Calculated properties

Calculations on the recoil ejection of F from the surface of (111)-oriented Si slab with each top Si atom singly terminated by F (individual trajectory of fluorine recoiling perpendicularly outward from the very top of the slab, initial kinetic energy 6.78 eV, 1 F–Si bond to the surface, 0 K, 1.15 nm² cell) with r²SCAN molecular dynamics yield a greatest force pulling the F back of 4.33 eV/Å, a rise of the F at the greatest force of 0.53 Å, an angle of its flight from the normal (as the F comes clear) of 0 degrees, a kinetic energy of its lateral motion (as the F comes clear) of 0.00 eV, a kinetic energy of the slab (as the F comes clear) of 0.26 eV and a largest displacement in the slab (as the F comes clear) of 0.55 Å.